- Na3Au (space group Fm-3m): r2SCAN density of states within about 0.2 eV of the Fermi level 0.275 states/eV per atom, mean Fermi velocity 8.271 10⁵ m/s
- NbSiC2 (space group No. 156): r2SCAN density of states within about 0.2 eV of the Fermi level 0.331 states/eV per atom
- ordered Hf0.75Ti0.25C (space group No. 47), (001)-plane biaxial strain: -2%: PBE density of states within about 0.2 eV of the Fermi level 0.136 states/eV per atom
- AuSbSSe (space group No. 38), under 2 GPa: PBE density of states within about 0.2 eV of the Fermi level 0.234 states/eV per atom, mean Fermi velocity 8.116 10⁵ m/s
- PdCuAl2 (space group No. 164): TPSS density of states within about 0.2 eV of the Fermi level 0.439 states/eV per atom, mean Fermi velocity 8.575 10⁵ m/s
- Cd2FeClBr5 (space group No. 156), with the lattice vectors of Mg2FeClBr5: r2SCAN density of states within about 0.2 eV of the Fermi level 0.314 states/eV per atom, spin polarisation near the Fermi level -100 %, largest spin moment on one atom 3.595 μB
- AgAu4In (space group No. 187): revTPSS density of states within about 0.2 eV of the Fermi level 0.277 states/eV per atom
- Pt3IrSi4 (space group No. 6), (001)-plane biaxial strain: -3%: PBE density of states within about 0.2 eV of the Fermi level 0.244 states/eV per atom, energy relative to the unstrained cell 28.15 meV/atom, mean in-plane stress, positive in tension -10.32 GPa